Calculated properties

* Ag5Au in No. 189, 197Au Mössbauer parameters: DFT (r2SCAN) quadrupole splitting (Au) 0.09 mm/s, field gradient Vzz (Au) 0.87 ×10²¹ V/m², field gradient's asymmetry (Au) 0.00
* RaIrF6 in No. 148, 193Ir Mössbauer parameters: DFT (r2SCAN) quadrupole splitting (Ir) -6.62 mm/s, field gradient Vzz (Ir) -42.8 ×10²¹ V/m², field gradient's asymmetry (Ir) 0.12
* CeAuI5 in No. 15, 197Au Mössbauer parameters: r2SCAN+rVV10 quadrupole splitting (Au) 3.28 mm/s, field gradient Vzz (Au) 29.9 ×10²¹ V/m², field gradient's asymmetry (Au) 0.44
* C18H18AuN6NaO2S6 in P-1, 197Au Mössbauer spectrum: r2SCAN+rVV10 quadrupole splitting (Au) 2.25 mm/s, field gradient Vzz (Au) 19.9 ×10²¹ V/m², field gradient's asymmetry (Au) 0.65